First-principles data

With r2SCAN+rVV10, we obtain for the (010) surface of Ga2NP (Cm) (8.8 Å film) a surface energy of 0.84 J/m².

With LDA, we obtain for an ultrathin sheet of 1T-SnSSe (3-layer) (remark: doubtful) an electron affinity of 6.01 eV.